ordered HgTe₀.₅S₀.₅ (Pna2₁, #33) was studied in r2SCAN+rVV10, where its D_calc equals 7.80 g/cm^3, its ΔE vs. competing phases equals 36 meV/atom and its E_coh equals 1.93 eV atom⁻¹.

Ba₄LaO₅ (R3̄m, #166) was studied in r2SCAN meta-GGA, where its D_calc equals 6.31 g/cm^3, its ΔE vs. competing phases equals 33 meV/atom, its E_coh equals 5.46 eV atom⁻¹ and its DOS at EF equals 0.21 per eV per atom.

VIn₃Al₈Sb₁₂ (P1, #1) was studied in r2SCAN+rVV10, where its D_calc equals 4.70 g/cm^3, its ΔE vs. competing phases equals 59 meV/atom and its E_coh equals 3.36 eV atom⁻¹.

Within r2SCAN meta-GGA, Hf3TaRu4 (Im-3m) is found to have a D_calc of 14.09 g/cm^3, a ΔE vs. competing phases of 24 meV/atom, an E_coh of 7.26 eV atom⁻¹ and a DOS at EF of 0.41 per eV per atom.

ZrIrCu (Imma, #74) was studied in r2SCAN meta-GGA, where its D_calc equals 12.25 g/cm^3, its ΔE vs. competing phases equals 94 meV/atom, its E_coh equals 6.12 eV atom⁻¹ and its DOS at EF equals 0.55 per eV per atom.

Within r2SCAN+U, Sc₂V₂O₇ (C2/m, #12) is found to have a D_calc of 3.60 g/cm^3 and a ΔE vs. competing phases of 17 meV/atom.

Experiment gives CsSiTe3 (monoclinic) a density of 4.74 g/cm³ (calculated from X-ray cell). CsSiTe₃ (Cc, #9) was studied in r2SCAN meta-GGA, where its D_calc equals 4.47 g/cm^3, its ΔE vs. competing phases equals -9 meV/atom and its E_coh equals 3.02 eV atom⁻¹.

Cd₃₁ReO₁₆Te₁₆ (C2, #5) was studied in r2SCAN meta-GGA, where its D_calc equals 6.53 g/cm^3, its ΔE vs. competing phases equals 175 meV/atom, its E_coh equals 2.65 eV atom⁻¹ and its DOS at EF equals 0.05 per eV per atom.

Within r2SCAN meta-GGA, Sc₂C (R3̄m, #166) (non-spin-polarized) is found to have a D_calc of 3.19 g/cm^3, an E_coh of 5.79 eV atom⁻¹ and a DOS at EF of 0.64 per eV per atom.

Y16Bi15RuO48 (P1) was studied in r2SCAN meta-GGA, where its D_calc equals 7.12 g/cm^3, its ΔE vs. competing phases equals 89 meV/atom and its E_coh equals 5.54 eV atom⁻¹.

Within r2SCAN meta-GGA, LaZnTl (P6₃/mmc, #194) is found to have a D_calc of 8.62 g/cm^3, a ΔE vs. competing phases of 45 meV/atom, an E_coh of 2.95 eV atom⁻¹ and a DOS at EF of 0.42 per eV per atom.

Within r2SCAN+rVV10, Ca2Pd2Al (C2/c) is found to have a D_calc of 4.97 g/cm^3, a ΔE vs. competing phases of -44 meV/atom, an E_coh of 4.18 eV atom⁻¹ and a DOS at EF of 0.28 per eV per atom.

BiSn16(BF4)7F28 (Cm) (no spin) was studied in r2SCAN+rVV10, where its D_calc equals 4.38 g/cm^3 and its E_coh equals 4.58 eV atom⁻¹.

Ba₄In₂Te₂S₅ (P4/mbm, #127) was studied in r2SCAN meta-GGA, where its D_calc equals 5.01 g/cm^3, its ΔE vs. competing phases equals -12 meV/atom and its E_coh equals 4.25 eV atom⁻¹.

Ir2NbAl (Fm-3m) was studied in r2SCAN meta-GGA, where its D_calc equals 13.69 g/cm^3, its ΔE vs. competing phases equals 274 meV/atom and its E_coh equals 6.67 eV atom⁻¹.

Ti₄TaC₄ (I4/m, #87) was studied in r2SCAN meta-GGA, where its D_calc equals 6.78 g/cm^3, its ΔE vs. competing phases equals 55 meV/atom, its E_coh equals 7.25 eV atom⁻¹ and its DOS at EF equals 0.43 per eV per atom.

Experimentally, Sr2GeSe4 (Ama2) has a density of 4.66 g/cm³ (orthorhombic, calculated from lattice parameters). Within r2SCAN+rVV10, Sr2GeSe4 (Ama2) is found to have a D_calc of 4.66 g/cm^3, a ΔE vs. competing phases of -12 meV/atom and an E_coh of 4.19 eV atom⁻¹.

Ag₈Zn₄In (P4̄3m, #215) was studied in r2SCAN meta-GGA, where its D_calc equals 9.38 g/cm^3, its ΔE vs. competing phases equals 43 meV/atom, its E_coh equals 2.41 eV atom⁻¹ and its DOS at EF equals 0.30 per eV per atom.

Measurements on Sr2CuF6 (P-4b2) find a density of 4.29 g/cm³ (powder, direct density measurement). Sr₂CuF₆ (Cmce, #64) was studied in r2SCAN+U, where its D_calc equals 4.37 g/cm^3 and its ΔE vs. competing phases equals 3 meV/atom.

Within r2SCAN meta-GGA, CdAsP (Pna2₁, #33) is found to have a D_calc of 4.73 g/cm^3, a ΔE vs. competing phases of 27 meV/atom and an E_coh of 2.59 eV atom⁻¹.

Pr₃SnC (Pm3̄m, #221) was studied in r2SCAN meta-GGA, where its D_calc equals 6.71 g/cm^3 and its DOS at EF equals 0.392 per eV per atom.

Mn3Ru (Cmcm) was studied in r2SCAN meta-GGA, where its D_calc equals 7.96 g/cm^3, its ΔE vs. competing phases equals 19 meV/atom, its E_coh equals 4.13 eV atom⁻¹ and its DOS at EF equals 0.62 per eV per atom.

Within r2SCAN meta-GGA, KLiSe (P4/nmm) (no spin) is found to have a D_calc of 2.84 g/cm^3 and an E_coh of 3.06 eV atom⁻¹.

Mg₃VIn₈Sn₄As₁₆ (Cm, #8) was studied in r2SCAN+rVV10, where its D_calc equals 5.11 g/cm^3, its ΔE vs. competing phases equals 45 meV/atom, its E_coh equals 3.28 eV atom⁻¹ and its DOS at EF equals 0.02 per eV per atom.

SrCuBi (P63/mmc) was studied in r2SCAN meta-GGA, where its D_calc equals 7.20 g/cm^3, its E_coh equals 3.30 eV atom⁻¹ and its DOS at EF equals 0.01 per eV per atom.

La2IrCu3 (Fmmm) was studied in r2SCAN meta-GGA, where its D_calc equals 8.77 g/cm^3, its ΔE vs. competing phases equals 35 meV/atom, its E_coh equals 4.79 eV atom⁻¹ and its DOS at EF equals 0.57 per eV per atom.

Within r2SCAN+rVV10, CuSn2Sb3 (R3m) is found to have a D_calc of 7.17 g/cm^3, a ΔE vs. competing phases of 102 meV/atom, an E_coh of 3.15 eV atom⁻¹ and a DOS at EF of 0.43 per eV per atom.

Experiment gives Fe2TiO5 (C2/c) a density of 4.81 g/cm³ (monoclinic, V3O5 type, single crystal, directly measured density, not X-ray). Fe₂TiO₅ (C2/c, #15) was studied in r2SCAN+U, where its D_calc equals 4.74 g/cm^3 and its ΔE vs. competing phases equals 32 meV/atom.

Within r2SCAN meta-GGA, Zr₄PbC₃ (R3̄m, #166) is found to have a D_calc of 7.95 g/cm^3, a ΔE vs. competing phases of 22 meV/atom, an E_coh of 6.95 eV atom⁻¹ and a DOS at EF of 0.31 per eV per atom.

Experimentally, GdSi2 (I41/amd) has a density of 6.19 g/cm³ (tetragonal, theoretical density). ThSi2-type GdSi₂ was studied in r2SCAN meta-GGA, where its D_calc equals 6.08 g/cm^3, its ΔE vs. competing phases equals 41 meV/atom, its E_coh equals 5.03 eV atom⁻¹ and its DOS at EF equals 0.46 per eV per atom.

Within r2SCAN+rVV10, CsK2BS3 (Pmmn) is found to have a D_calc of 2.47 g/cm^3, a ΔE vs. competing phases of 43 meV/atom and an E_coh of 3.80 eV atom⁻¹.

Within r2SCAN meta-GGA, Y₆In₂N (Fm3̄m, #225) is found to have a D_calc of 5.62 g/cm^3, a ΔE vs. competing phases of 62 meV/atom, an E_coh of 4.57 eV atom⁻¹ and a DOS at EF of 0.81 per eV per atom.